1. hexagonal ZnSe: DFT (PBE) calculated density 5.099 g/cm3, mean nearest-neighbour distance 2.479 angstrom, a 4.043 angstrom, c 6.640 angstrom, ⟨d⟩ from the Se site to its 4 NNs 2.481 angstrom [expt.: density 5.28 g/cm³ (wurtzite), a = 4.01, c = 6.54 Å (wurtzite)]
2. Ga5P2As3 in I-4m2, -0.8% biaxial strain in the (001) plane: GFN1-xTB (tight binding) ΔE vs. the undeformed cell 0.877 meV per atom, average in-plane stress (tensile positive) -0.765 GPa